First-principles data

With optB88-vdW//rev-vdW-DF2, we obtain for the surface step AlH(CH3)2(ads) → AlH(CH3)(ads) + CH3(ads) on Al/Ni-terminated NiAl(110) with a preadsorbed CH3 coverage of 7.5 nm⁻² (supercell area of 0.94 nm²) (remark: this method puts whole depositions too far uphill; the layer rearranges into a lower form than its reference; an adsorbed state may be short-lived) a Δ_rE for separately adsorbed species of -0.29 eV.